Simulation summary

Crystal	Symmetry	System	Functional	E<sub>vac</sub> − E<sub>F</sub> [eV]
CaScSb	I4/mmm, No. 139	(100) facet, film 4.5 angstroms in thickness	PBEsol	3.07
YNbSi	P4/nmm, No. 129	(100) facet, film 9.9 angstroms in thickness	LDA	3.27
Sc<sub>3</sub>PdNi<sub>2</sub>	P4/mmm, No. 123	(110) facet, film 9.0 angstroms in thickness	PBEsol	3.57
NbS<sub>2</sub>	P-6m2, No. 187	sheet, 4-layer slab	HSE06+D3(BJ)	6.35